Calculated properties

Task: estimate the r²SCAN + SOC result for valence-band holes in CsCOF3 [P21/c] (remark: The holes are so heavy that they may hop rather than move in bands, which the calculation assumes).
Answer: Seebeck coefficient at 600 K and a carrier concentration of 1e+18 cm⁻³ 883 uV/K, Seebeck coefficient at 600 K and a carrier concentration of 1e+19 cm⁻³ 685 uV/K, Seebeck coefficient at 600 K and a carrier concentration of 1e+20 cm⁻³ 486 uV/K and Seebeck coefficient at 600 K and a carrier concentration of 1e+21 cm⁻³ 288 uV/K

Q: What does HSE06 + SOC give for valence-band holes in La2HfO5 [C2/c]?
A: The Seebeck coefficient at 600 K and a carrier concentration of 1e+18 cm⁻³ is 790 uV/K, the Seebeck coefficient at 600 K and a carrier concentration of 1e+19 cm⁻³ is 592 uV/K, the Seebeck coefficient at 600 K and a carrier concentration of 1e+20 cm⁻³ is 393 uV/K and the Seebeck coefficient at 600 K and a carrier concentration of 1e+21 cm⁻³ is 196 uV/K.

Q: What does HSE06 + SOC give for electrons in the conduction band of α-BaAl2Ge2?
A: The Seebeck coefficient at 600 K and a carrier concentration of 1e+18 cm⁻³ is -25 uV/K, the Seebeck coefficient at 600 K and a carrier concentration of 1e+19 cm⁻³ is -30 uV/K, the Seebeck coefficient at 600 K and a carrier concentration of 1e+20 cm⁻³ is -66 uV/K and the Seebeck coefficient at 600 K and a carrier concentration of 1e+21 cm⁻³ is -31 uV/K.

Task: estimate the r²SCAN + SOC result for electrons in the conduction band of MgHgSn2P4 [I-4].
Answer: Seebeck coefficient at 600 K and a carrier concentration of 1e+18 cm⁻³ -298 uV/K, Seebeck coefficient at 600 K and a carrier concentration of 1e+19 cm⁻³ -133 uV/K and Seebeck coefficient at 600 K and a carrier concentration of 1e+20 cm⁻³ -89 uV/K

Q: What does HSE06 + SOC give for electrons in the conduction band of NbO(AsO4) [P4/n]?
A: The Seebeck coefficient at 600 K and a carrier concentration of 1e+18 cm⁻³ is -609 uV/K, the Seebeck coefficient at 600 K and a carrier concentration of 1e+19 cm⁻³ is -412 uV/K, the Seebeck coefficient at 600 K and a carrier concentration of 1e+20 cm⁻³ is -221 uV/K and the Seebeck coefficient at 600 K and a carrier concentration of 1e+21 cm⁻³ is -64 uV/K.

Task: estimate the HSE06 + SOC result for valence-band holes in Y3GaS6 [Cmc21].
Answer: Seebeck coefficient at 600 K and a carrier concentration of 1e+18 cm⁻³ 686 uV/K, Seebeck coefficient at 600 K and a carrier concentration of 1e+19 cm⁻³ 489 uV/K, Seebeck coefficient at 600 K and a carrier concentration of 1e+20 cm⁻³ 297 uV/K and Seebeck coefficient at 600 K and a carrier concentration of 1e+21 cm⁻³ 143 uV/K

Q: What does HSE06 + SOC give for electrons in the conduction band of LiTa3O8 [C2/c]?
A: The Seebeck coefficient at 600 K and a carrier concentration of 1e+18 cm⁻³ is -678 uV/K, the Seebeck coefficient at 600 K and a carrier concentration of 1e+19 cm⁻³ is -480 uV/K, the Seebeck coefficient at 600 K and a carrier concentration of 1e+20 cm⁻³ is -284 uV/K and the Seebeck coefficient at 600 K and a carrier concentration of 1e+21 cm⁻³ is -105 uV/K.

Task: estimate the HSE06 + SOC result for electrons in the conduction band of Sb4Se3 [R-3m].
Answer: Seebeck coefficient at 600 K and a carrier concentration of 1e+18 cm⁻³ 24 uV/K, Seebeck coefficient at 600 K and a carrier concentration of 1e+19 cm⁻³ -15 uV/K, Seebeck coefficient at 600 K and a carrier concentration of 1e+20 cm⁻³ -152 uV/K and Seebeck coefficient at 600 K and a carrier concentration of 1e+21 cm⁻³ -51 uV/K